ZnTe (zinc telluride) (Pnma) | DFT-PBEsol | hole effective mass m$_h$* harmonically averaged over directions 0.279 m0; vs measured: ZnTe (zincblende, F-43m): hole mass 0.65 m_e